Computed values

We ran DFT-PBEsol on the (1 0 1) facet of tetragonal Pt<sub>2</sub>Fe<sub>3</sub> (No. 139) (7.9 Å thick layer) and found that its mean density of states in a window of roughly ±0.2 eV centred on E<sub>F</sub> is 0.867 states/eV per atom, its spin polarization near E<sub>F</sub> is -48.82 % and its largest atomic spin magnetic moment is 3.022 μ_B.

We ran optB88-vdW on a 2D slab of rhombohedral BiHfTe (No. 166) (2-layer stack) and found that its mean density of states in a window of roughly ±0.2 eV centred on E<sub>F</sub> is 0.469 states/eV per atom.

We ran DFT-PBEsol on hexagonal InPd<sub>2</sub>Sr (No. 194) and found that its mean density of states in a window of roughly ±0.2 eV centred on E<sub>F</sub> is 0.474 states/eV per atom.

When the (100) surface of Ni5Sn (Cmmm) (5.5 Å film) is calculated with DFT-PBEsol, the mean density of states in a window of roughly ±0.2 eV centred on E<sub>F</sub> is 1.503 states/eV per atom, the spin polarization near E<sub>F</sub> is -50.07 % and the largest atomic spin magnetic moment is 0.420 μ_B.

When the (0 0 1) facet of orthorhombic SnRh<sub>2</sub> (No. 62) (12.0 Å thick layer) is calculated with DFT-HSE06, the mean density of states in a window of roughly ±0.2 eV centred on E<sub>F</sub> is 0.589 states/eV per atom.

When the (010) surface of Y3CoTe (P21/m) (5.8 Å film) is calculated with DFT-PBEsol, the mean density of states in a window of roughly ±0.2 eV centred on E<sub>F</sub> is 1.034 states/eV per atom.

We ran DFT-r2SCAN on the (1 0 0) facet of tetragonal PdCo<sub>3</sub> (No. 139) (7.2 Å thick layer) and found that its mean density of states in a window of roughly ±0.2 eV centred on E<sub>F</sub> is 0.748 states/eV per atom, its spin polarization near E<sub>F</sub> is -70.37 % and its largest atomic spin magnetic moment is 2.130 μ_B.

We ran HISS on the (0 1 0) facet of orthorhombic In<sub>2</sub>AgNi (No. 44) (10.8 Å thick layer) (remark: doubtful: the cell's symmetry or starting geometry may have kept it from a lower structure) and found that its mean density of states in a window of roughly ±0.2 eV centred on E<sub>F</sub> is 0.324 states/eV per atom.

When the (100) surface of VW (P4/nmm) (9.2 Å film) is calculated with DFT-r2SCAN, the mean density of states in a window of roughly ±0.2 eV centred on E<sub>F</sub> is 1.012 states/eV per atom.

We ran DFT-PBEsol on the (001) surface of Au2Cu3Al2 (C2/m) (6.3 Å film) and found that its mean density of states in a window of roughly ±0.2 eV centred on E<sub>F</sub> is 0.438 states/eV per atom.

We ran BEEF-vdW on the (1 1 0) facet of tetragonal Al<sub>5</sub>CoIr<sub>4</sub> (No. 123) (4.2 Å thick layer) and found that its mean density of states in a window of roughly ±0.2 eV centred on E<sub>F</sub> is 0.770 states/eV per atom, its spin polarization near E<sub>F</sub> is -24.69 % and its largest atomic spin magnetic moment is 1.175 μ_B.

When a (100)-oriented film of FeCuSb (thickness: approx. 8 Å) is calculated with DFT-r2SCAN, the mean density of states in a window of roughly ±0.2 eV centred on E<sub>F</sub> is 0.560 states/eV per atom, the spin polarization near E<sub>F</sub> is -13.39 % and the largest atomic spin magnetic moment is 2.864 μ_B.

When the (1 1 0) facet of tetragonal Bi<sub>4</sub>Y<sub>5</sub>S (No. 87) (20.4 Å thick layer) is calculated with r2SCAN+SOC, the mean density of states in a window of roughly ±0.2 eV centred on E<sub>F</sub> is 0.300 states/eV per atom.

When the (1 0 0) facet of alpha-uranium disilicide (7.7 Å thick layer) is calculated with DFT-PBEsol, the mean density of states in a window of roughly ±0.2 eV centred on E<sub>F</sub> is 2.403 states/eV per atom.

When a (100)-oriented film of Ag<sub>3</sub>Au<sub>4</sub>Pd (approximately 10 Å in thickness, {110}-oriented with respect to the parent tetragonal axes) is calculated with HISS, the mean density of states in a window of roughly ±0.2 eV centred on E<sub>F</sub> is 0.180 states/eV per atom.

When the (110) surface of Hf5CoZn4 (P4/mmm) (9.1 Å film) is calculated with DFT-HSE06, the mean density of states in a window of roughly ±0.2 eV centred on E<sub>F</sub> is 0.522 states/eV per atom.